First-principles data

We ran RPBE//r2SCAN+rVV10 on the reaction Al* + SiBr4(g) → [1 Si in Al's place, with 1 Br adsorbed]* + AlBr3(g) at a top Al atom (originally bonded to 3 O) on bare α-Al2O3(0001) (1.37 nm² cell) (remark: not checked against measurements) and found that its energy of reaction for the conversion is -1.74 eV.
We ran a mean-field microkinetic model on r2SCAN+rVV10//rev-vdW-DF2 (worse than guessing on published processes) on thermal atomic layer deposition of Al<sub>3</sub>Sc from ScI<sub>3</sub> followed by Al(CH<sub>3</sub>)<sub>3</sub> on the mixed Al/Sc-terminated Al<sub>3</sub>Sc(111) surface (doses: 10 Pa for 2 s then 100 Pa for 10 s, with 5 s purges) (remark: this model missed its lab check; saturation is unsure, as dense layers rebuild the surface; no growth of Al3Sc, with solid C favoured; that may be false, as this functional puts deposition too far uphill; not yet steady) and found that its net Al atom uptake per ALD cycle at 200 °C is 0.00 atoms/nm² and its net Sc atom uptake per ALD cycle at 200 °C is 0.00 atoms/nm².
When a complex of a substitutional Mg impurity at the Si site and a substitutional Mg impurity at the Si site (MgSi–MgSi) in beta-Si<sub>3</sub>N<sub>4</sub> in P6<sub>3</sub>/m (charge -2, C1 symmetry, local vibrational mode: the highest of 2 found about its light atoms, mostly of atoms other than the defect's Mg) is calculated with DFT-r2SCAN (remark: the defect has a further local mode, which wasn't calculated; further local modes may be missing), the normalized kinetic energy distribution (KED) weight in the mode for a neighboring N atom 1.92 Å away from the defect's Mg is 0.70, the fraction of the mode's kinetic energy on a nearby Si atom (larger contribution of 2 such atoms) is 0.09 and the fraction of the mode's kinetic energy on a nearby Si atom (smaller contribution of 2 such atoms) is 0.07.
When the reaction O-H* + Ru(PhEt)(Et-chd) → O-Ru(Et-chd)(PhEt·H)* (Ru(PhEt)(Et-chd) = (1-ethyl-1,4-cyclohexadiene)(ethylbenzene)ruthenium) on amorphous TiO<sub>2</sub> surface bearing 4.1 OH groups per nm² (1.46 nm² supercell, gas pressure 10 Pa) is calculated with transition-state theory on optB88-vdW//r2SCAN+rVV10 (remark: r2SCAN+rVV10 missed its lab check on sticking probabilities; a higher saddle may lie on the way; a lower path may exist; crowded by its periodic images; one patch of a glass that a learned potential made; the saddle covers only part of the step; with estimated vibrations), the log10 of the surface reaction rate constant relative to the adsorbed state, k in s⁻¹, T = 250 °C is 0.6.
We ran optB86b-vdW on a parallel bilayer of GaSe-type AlS on H-MoTe2 sliding from AbA BccB to AbA CaaC stacking (registry given bottom first, anions in caps, strained to a shared lattice constant a) (remark: not checked against measurements; sensitive to the choice of valence shells) and found that its interlayer binding energy (in AbA BccB stacking) is 21.53 meV/Å², its sliding barrier (out of AbA BccB stacking) is 18.45 meV per unit cell, its sliding barrier per area (out of AbA BccB stacking) is 1.700 meV/Å², its sliding barrier (out of AbA CaaC stacking) is 9.36 meV per unit cell and its peak interlayer shear stress (out of AbA BccB stacking) is 384 MPa.
When Ge-doped rutile TiO<sub>2</sub> (1 Ge replacing Ti in 8 formula units) ((110) layer lattice-matched to RuO<sub>2</sub> by in-plane strain, Cm symmetry, axes labeled as in ideal rutile with a no longer than b) is calculated with r2SCAN+rVV10 (remark: this method missed its lab check; for one orientation of the dopants; the cell is polar, so this may be a frozen ferroelectric's response; r2SCAN+rVV10 missed a lab check of how strain shifts anatase's soft mode; undoped rutile TiO2 comes out much too soft), the soft-mode frequency (E ∥ a) is 39 cm^-1, the soft phonon frequency for polarization along b is 39 cm^-1, the frequency of the soft mode polarized along c is 85 cm^-1, the a-axis soft-mode contribution normalized to the a-axis ionic dielectric constant is 0.12, the fractional soft-mode contribution to ε<sub>ion</sub> along b is 0.12 and the Δε<sub>soft</sub>/ε<sub>ion</sub> along c is 0.26.
When a Si dangling bond (backed by two Si and one O) with P in place of the Si near the interface of Al2O3 on Si(001) (0.6 Å above the lower Si(001)/Al<sub>2</sub>O<sub>3</sub> interface, in the Si, interface 2) is calculated with DFT-r2SCAN (remark: one site in one model; the same calculation in HSE06 missed its lab check), the Fermi energy relative to the Si VBM at which charge states -1 and -2 are equally stable is 0.64 eV.
When the reaction Ru(PhEt)(Et-chd) → Ru(PhEt)* + Et-chd* (Ru(PhEt)(Et-chd) = (1-ethyl-1,4-cyclohexadiene)(ethylbenzene)ruthenium) at a full inhibitor layer of trimethoxy(propyl)silane (bound by Si(nPr)(OMe)3 → SiC6H15O3* + ½ H2; 1.9 per nm²) on clean (0001) facet of Ru (surface cell area 1.57 nm²) is calculated with r2SCAN+rVV10 (remark: not checked against measurements; a spectator ligand has slipped on or left its metal; the inhibitors move aside, over an unknown barrier), the adsorbed-product state energy with respect to the isolated reactants is 0.24 eV.
When an O atom (bonded to 1 In, 1 Ga and 1 Zn; 3.02 Å from the defect) at an O vacancy holding two H (charge +2; as one H on metal and a hydroxyl; the missing O was bonded to 2 Ga and 1 Zn; nearest metals Ga at 2.0 Å, Zn at 2.1 Å, Ga at 2.5 Å, Ga at 3.1 Å and In at 3.4 Å) in amorphous form of InGaZnO<sub>4</sub> is calculated with LAK on r2SCAN geometries (remark: such values missed their lab check; a learned potential made the glass), the ¹⁷O NMR quadrupolar coupling parameter C_Q is 3.57 MHz.
We ran ωB97X-D3(BJ) on the product complex of the gas-phase ligand exchange ReCl5 + AlH3 → ReHCl4 + AlH2Cl (triplet) and found that its Mayer bond order of the additional Cl–Al bond between the two reactants is 0.80, its sum of Hirshfeld atomic charges Σq over the fragment from reactant 1 is -0.23 e and its total spin population on the atoms of the first reactant is 1.99.
When Mo(111) with adsorbed cyclo-CH<sub>2</sub>CH<sub>2</sub>CH<sub>2</sub>CH<sub>2</sub>CH<sub>2</sub>CH<sub>2</sub> is calculated with rev-vdW-DF2, the zero-point energy change on adsorption (ΔZPE) is -0.04 eV, the q<sub>Bader</sub>(ads) is -0.10 e, the adsorption-induced work function shift Δφ for a surface area of 1.2 nm² per adsorbate is -0.54 eV and the highest harmonic vibrational frequency of the adsorbate is 2970 cm^-1.
We ran r2SCAN+rVV10 on a short-circuited SrMoO<sub>3</sub>/PbTiO<sub>3</sub>/SrMoO<sub>3</sub> (001) capacitor with a tetragonal P4mm film and SrO-terminated electrodes (17 cation planes thick, ending in TiO2, cubic perovskite SrMoO3 strained to fit the film, abrupt single-domain model, planes counted from the interface that the polarization points away from) (remark: not checked against measurements) and found that its cation–anion polar displacement along the film normal in cation plane 13 is 0.22 Å, its cation–anion polar displacement along the film normal in cation plane 14 is 0.24 Å, its cation–anion polar displacement along the film normal in cation plane 15 is 0.16 Å, its cation–anion polar displacement along the film normal in cation plane 16 is 0.16 Å and its cation–anion polar displacement along the film normal in cation plane 17 is 0.06 Å.
When P at an interstitial site (P<sub>i</sub>) in diamond-cubic Ge (q = +1) is calculated with DFT-r2SCAN, the P–Ge distance (6th nearest Ge atom) is 3.26 Å and the spring constant along the line from phosphorus to the 6th closest germanium atom is 0.3 eV/Å².
We ran r2SCAN-D4//ωB97X-D3(BJ) on gaseous HfI(NMe2) (name: (dimethylamido)iodohafnium) (remark: not checked against measurements; probably a little low, as the bonds to iodine come out too short) and found that its VEA is 0.61 eV and its vertical electron detachment energy of the anion is 0.89 eV.
We ran ωB97M-V/C-PCM//B3LYP-D4 with no outer waters on the reaction [Co(C<sub>2</sub>H<sub>4</sub>NO<sub>2</sub>)(H<sub>2</sub>O)<sub>4</sub>]⁺ + C<sub>2</sub>H<sub>4</sub>NO<sub>2</sub>⁻ ⇌ [Co(C<sub>2</sub>H<sub>4</sub>NO<sub>2</sub>)<sub>2</sub>(H<sub>2</sub>O)<sub>2</sub>] + 2 H<sub>2</sub>O in aqueous solution (ligand, in any protonation state: glycinate) (remark: the same calculation in ωB97M-V/SMD missed its lab check) and found that its log10 of the association constant at 25 °C is 13.1.
We ran DFT-r2SCAN on Cu self-diffusion along the coincidence interface of Cu(111) with C-terminated 3C-SiC(-1-1-1) (13:9 coincidence cell, rotation angle 13.9°, SiC strained by -1.4% and -1.4%) (remark: this method missed its lab check; an idealized interface) and found that its activation energy Q for diffusion parallel to [-101], incl. any defect formation is 1.13 eV and its activation energy Q for diffusion parallel to [1-21], incl. any defect formation is 1.13 eV.
When the gas-phase dissociative ionization e⁻ + AlMe2I → AlMe2 + I⁺ + 2 e⁻ is calculated with r2SCAN-D4//ωB97X-D3(BJ) (remark: not checked against measurements), the reaction threshold energy from thermochemistry at 0 K is 14.08 eV.
We ran harmonic transition-state theory on optB88-vdW//rev-vdW-DF2 on the reaction W(CH3)Br* → WBr* + CH3* on W(110) (remark: the same calculation in rev-vdW-DF2 missed its lab check on barriers) and found that its base-10 logarithm of the forward reaction rate constant in s⁻¹ at 200 °C is 3.6, its base-10 logarithm of the forward reaction rate constant in s⁻¹ at 300 °C is 5.3, its base-10 logarithm of the forward reaction rate constant in s⁻¹ at 400 °C is 6.4 and its log10 of the reverse rate constant in s⁻¹ at 300 °C, per site at unit coverages is 6.9.
When a shorted capacitor of tetragonal (P4mm) PbTiO3 (001) between V(001) electrodes (17 cation planes thick, ending in PbO, bcc V strained to fit the film, abrupt single-domain model) is calculated with PBEsol on r2SCAN+rVV10 geometries (remark: the same calculation in HSE06 missed its lab check; the electrode is strained by up to 7.9%; carriers spilled into the film in r2SCAN+rVV10, so barriers and fields reflect a pinned band edge, not the interface), the n-type SBH (polarization away from the interface) is 0.01 eV, the electron SBH at the interface on the head side of the polarization vector is 0.04 eV, the Φ<sub>p</sub> (P pointing away from the interface) is 1.71 eV and the hole Schottky barrier height with polarization pointing toward the interface is 1.68 eV.
When interstitial H in amorphous In-Ga-Zn oxide (In:Ga:Zn = 1:3:2) (mean over sites) is calculated with HISS (remark: a learned potential made the glass; not checked against measurements; leaves out levels buried in the valence band, so may be too shallow; some of its traps are shallow in r2SCAN, and may ionise in a larger cell), the filled Kohn-Sham defect level relative to the conduction band minimum (charge -1, as a hydroxyl beside two trapped electrons) is -1.82 eV.
We ran r2SCAN+rVV10 on antipolar orthorhombic (Pbca) HfO2 with Sc on 12.5% of the cation sites and F on 6.25% of the anion sites (stress-free, one quasi-random Hf28Sc4O60F4 cell) (remark: not checked against measurements) and found that its ΔE relative to the polar Pca2_1 phase is -15.6 meV per formula unit.
When the gas-phase reaction Rh(MeCp)(CO)2 + H2 → RhH(CO)2 + MeCpH is calculated with transition-state theory on ωB97M(2)//PBE0-D3(BJ) (remark: not checked against measurements; the saddle lies below the separated products; oxidative addition wasn't searched), the log10 of the pseudo-first-order rate constant in s⁻¹ at 100 Pa of co-reactant and 200 °C is -14.2, the log10 of the pseudo-first-order rate constant in s⁻¹ at 100 Pa of co-reactant and 300 °C is -11.0 and the log10 of the pseudo-first-order rate constant in s⁻¹ at 100 Pa of co-reactant and 400 °C is -8.8.
When As at an interstitial site (As<sub>i</sub>) in alpha-quartz SiO<sub>2</sub> is calculated with DFT-HSE06, the d<sub>NN</sub>(As–O) at q = +3 is 1.69 Å, the d<sub>NN</sub>(As–O) at q = +2 is 2.10 Å, the d<sub>NN</sub>(As–O) at q = +1 is 2.01 Å, the d<sub>NN</sub>(As–O) at q = 0 is 1.82 Å, the d<sub>NN</sub>(As–O) at q = -1 is 1.92 Å and the d<sub>NN</sub>(As–Si) at q = -2 is 2.30 Å.
We ran ωB97M-V/SMD//B3LYP-D4 on the oxidation by H<sub>2</sub>O<sub>2</sub>(aq) combined with H<sub>3</sub>O⁺ of the silicon-germanium bond in the SiH<sub>2</sub>(GeH<sub>3</sub>)-GeH<sub>3</sub> cluster used to model SiGe (3 extra explicit H2O, preassociated etchant at 1 mol/L, concerted oxidation) (remark: this method missed its lab check; ωB97M-V's barriers for Ge and SiGe are far above those from measured etch rates) and found that its in vacuo electronic energy contribution to the free energy of activation at 25 °C is 141.3 kJ/mol, its contribution of implicit solvation to the free energy of activation at 25 °C is -57.1 kJ/mol, its zero-point component ΔE<sub>ZPE</sub> of the Gibbs activation energy at 25 °C is -2.9 kJ/mol, its ΔH<sub>therm</sub> contribution to ΔG‡(25 °C) is 1.1 kJ/mol and its contribution of the entropy of activation to ΔG‡ at 25 °C (−TΔS‡) is 49.0 kJ/mol.